1. hexagonal WC in #187: LAK (remark: not checked against measurements) ballistic conductance per unit area across the (0001) plane 0.191 ×10¹⁵ S/m², ballistic conductance per unit area across the (10-10) plane 0.202 ×10¹⁵ S/m², ballistic conductance per unit area across the (11-20) plane 0.202 ×10¹⁵ S/m², ballistic conductance per unit area across the (10-11) plane 0.210 ×10¹⁵ S/m², direction-averaged specific Sharvin conductance 0.206 ×10¹⁵ S/m²
2. GaK in #62, r2SCAN-relaxed structure, b < c < a: r²SCAN with spin–orbit coupling ballistic conductance per unit area across the (001) plane 0.0430 ×10¹⁵ S/m², ballistic conductance per unit area across the (100) plane 0.0380 ×10¹⁵ S/m², ballistic conductance per unit area across the (010) plane 0.265 ×10¹⁵ S/m², ballistic conductance per unit area across the (110) plane 0.242 ×10¹⁵ S/m², ballistic conductance per unit area across the (101) plane 0.0441 ×10¹⁵ S/m², ballistic conductance per unit area across the (011) plane 0.218 ×10¹⁵ S/m²